Formula & Case & Method & Remark & Quadrupole coupling C_Q of ¹⁷O [MHz] \\
\hline
amorphous indium gallium zinc oxide with an atomic ratio of In:Ga:Zn = 2:1:1 & O atom (bonded to 3 In and 1 Ga at 1.83 to 2.33 Å), defect-free, melt-quenched sample 4 & HSE06 on r2SCAN geometries & such values missed their lab check; a learned potential made the glass & -2.58 \\